Calculations on Heusler-type trimanganese silicide with r2SCAN-L yield a density of states within about 0.4 eV of the Fermi level of 0.803 states/eV per atom, a spin polarisation near the Fermi level of -14.55 % and a largest spin moment on one atom of 1.599 μB. Measurements on it find an ordered moment of 2 μB (Heusler type, for Mn, Mn I site, approximate).
Calculations on a neutral Zn vacancy (V(Zn)) (site 1 of 3) in Ba₂Zn₄InGe₃ (space group P4̄m2) (30-atom cell) with hybrid DFT (HSE06) yield a density of states within about 0.4 eV of the Fermi level of 0.282 states/eV per atom.
With DFT (r2SCAN), we obtain for La₇Ac (space group Fm3̄m) a density of states within about 0.4 eV of the Fermi level of 1.572 states/eV per atom, a shear modulus (Hill average) of 11.64 GPa, a Young's modulus (Hill average) of 29.88 GPa, an elastic constant C11 of 31.82 GPa, an elastic constant C12 of 18.61 GPa and an elastic constant C44 of 17.00 GPa.
With DFT-PBEsol, we obtain for Rh₇Pt₅ (space group C2/m) a density of states within about 0.4 eV of the Fermi level of 1.536 states/eV per atom.
With rVV10, we obtain for a Cd substitutional on Au (Cd(Au)) (next to 4 Au, 6 Pd and 2 Sc) in Sc₂Pd₅Au₅ (space group C2/m) (1 in 15) a density of states within about 0.4 eV of the Fermi level of 0.332 states/eV per atom.
Calculations on a neutral Pt-on-Hf antisite defect (Pt(Hf)) in B33 HfPt (space group Cmcm) (24-atom cell) with hybrid DFT (HSE06) yield a density of states within about 0.4 eV of the Fermi level of 0.413 states/eV per atom.
With DFT (r2SCAN), we obtain for a neutral Ni-on-Sn antisite defect (Ni(Sn)) (site 2 of 2) in Ni₃Ag₃Sn₂ (space group Pmm2) (32-atom cell) a density of states within about 0.4 eV of the Fermi level of 0.681 states/eV per atom.
With hybrid DFT (HSE06), we obtain for a neutral P vacancy (V(P)) (site 3 of 4) in ordered InP₀.₈₇₅As₀.₁₂₅ (space group Pmmm) (32-atom cell) a density of states within about 0.4 eV of the Fermi level of 0.262 states/eV per atom.
Calculations on Zr₃In₂Al (space group P4/mmm) with N12 yield a density of states within about 0.4 eV of the Fermi level of 0.716 states/eV per atom.
With hybrid DFT (HSE06), we obtain for a neutral Ti vacancy (V(Ti)) (7-fold site) in Ti₄CuSi₄ (space group C2/m) (27-atom cell) a density of states within about 0.4 eV of the Fermi level of 0.383 states/eV per atom.
Calculations on an Au substitutional on Ni (Au(Ni)) in HfPtNi₄ (space group F4̄3m) (1 in 16) with DFT-PBEsol yield a density of states within about 0.4 eV of the Fermi level of 1.102 states/eV per atom.
With r2SCAN+SOC, we obtain for a Pt substitutional on Ru (Pt(Ru)) in post-perovskite calcium ruthenium trioxide (1 in 6) a density of states within about 0.4 eV of the Fermi level of 0.566 states/eV per atom.